First-principles data

- CaCuSi in P-62m, no. 189: PBE volume 18.7 Å³ per atom
- CaSrO4 in I422, +3% uniaxial strain along [001]: CHGNet 0.3.0 (machine-learned potential) energy relative to the unstrained cell 5.483 meV/atom, uniaxial stress, positive in tension 4.527 GPa
- LuGa2AlO6 in Cm, no. 8, (001) biaxial strain, ε = +1.5%: PBE+D3(BJ) volume 12.0 Å³ per atom
- LiAg7 in Fm-3m, no. 225: GFN1-xTB (tight binding) volume 18.4 Å³ per atom
- KRbH2 in P4/mmm, no. 123: PBE volume 21.8 Å³ per atom
- TiMo2Ni9 in R3m, no. 160, uniaxially strained by +1% along [0001]: LDA density of states within about 0.4 eV of the Fermi level 0.854 states/eV per atom
- HfFeGe in P-62m: PBEsol volume 14.7 Å³ per atom
- ZrCo2Sn in Fm-3m, no. 225, keeping the TiCo2Sn lattice: PBEsol mean distance to the nearest neighbour 2.600 Å, mean distance from the Zr site to its 8 nearest neighbours 2.600 Å
- PdCd in P-6m2, no. 187: revPBE elastic constant C13 81.88 GPa, elastic constant C33 179.9 GPa, elastic constant C44 42.34 GPa, Poisson's ratio (Hill average) 0.378, longitudinal speed of sound in a polycrystal 3.502 km/s, transverse speed of sound in a polycrystal 1.551 km/s
- Sn2SiGeTe8 in Imm2, no. 44: PBEsol volume 31.2 Å³ per atom
- Ba2TiSnO6 in Fm-3m, no. 225: HSE06 computed band gap 4.82 eV
- Ba2FeWO6 in Fm-3m: PBEsol net moment 0.40 μB per atom